First-principles data

Q: What does PBEsol give for Zr5GaSn2 in I4/mcm?
A: The V/N is 20.9 A^3/atom.

Q: What does r2SCAN give for a neutral Ga vacancy (site 3 of 3) in In2Ga3AsSb4 in Cm (30-atom cell, from the pure elements) (remark: doubtful)?
A: The formation energy E_f is 2.45 eV.

Task: estimate the r2SCAN result for the (11-20) surface of Co3Zn in R-3m (3.8 Å film).
Answer: work function 4.14 eV

Q: What does r2SCAN+rVV10 give for a (110)-oriented WTiO₄ surface in Pmc2₁, no. 26 (d_slab = 3.6 Å) (remark: doubtful: it includes the strain energy of another functional's geometry)?
A: The E_surf is 0.57 J m⁻².

Q: What does PBEsol give for the (10-11) surface of MnGe in P6/mmm (10.8 Å film)?
A: The E_surf is 2.22 J m⁻².

Task: estimate the MEAM (force field) result for the (110) surface of Mn5Fe2Ni3 in P4/mmm (6.0 Å film).
Answer: E_surf 1.59 J m⁻²

Q: What does r2SCAN give for W₃Sn in Pm3̄n, no. 223?
A: The density of states N(E) averaged over approximately EF ± 0.4 eV is 0.500 states/eV per atom.

Q: What does HISS give for a neutral P vacancy (VP) in In₃AlN₂P₂ in Amm2, no. 38 (simulation box of 32 atoms)?
A: The calculated occupied-unoccupied gap is 0.000 eV.

Q: What does rev-vdW-DF2 give for MgGeO3 in P21/m?
A: The E_form is -2.29 eV/atom.
In the lab, MgGeO3 (phase not stated) shows a formation enthalpy of -1208.3 kJ/mol (298 K).

Q: What does r2SCAN give for a neutral Co vacancy (VCo) in CuCoNiO₄ in Imma, no. 74 (simulation box of 28 atoms)?
A: The largest local magnetic moment (spin contribution) is 0.500 Bohr magnetons.

Q: What does r2SCAN give for a (112̄0)-oriented TaAs surface in P6₃/mmc, no. 194 (d_slab = 10.0 Å)?
A: The E_surf is 1.70 J m⁻².

Q: What does r2SCAN give for Al₁₀As₃P₅Sb₂ in Pm, no. 6 (remark: doubtful: it includes the strain energy of another functional's geometry)?
A: The E_form is -0.26 eV/atom.

Q: What does HSE06 give for a (0001)-oriented FeRh₄Si₂ surface in R3̄m, no. 166 (d_slab = 19.9 Å)?
A: The work function is 4.40 eV.

Task: estimate the AM05 result for Pb at the Al position (PbAl) (8-fold site) in RuRh₂Al₃ in P4/mmm, no. 123 (1 in every 12 substituted).
Answer: density of states N(E) averaged over approximately EF ± 0.4 eV 0.295 states/eV per atom

Q: What does r2SCAN give for a (101̄0)-oriented Sc₃CoIn₃Ge₂ surface in P6̄2m, no. 189 (d_slab = 12.1 Å)?
A: The density of states N(E) averaged over approximately EF ± 0.2 eV is 0.490 states/eV per atom.

Q: What does r2SCAN give for Pt at the Ag position (PtAg) (next to 3 Ga and 6 Sc) in ScAgGa in P31m, no. 157 (1 in every 9 substituted)?
A: The lattice constant a is 7.464 angstrom, the c lattice constant is 3.388 angstrom, the average nearest-neighbor distance at the 9-coordinate dopant site is 2.749 angstrom and the volume change per atom is -0.867 %.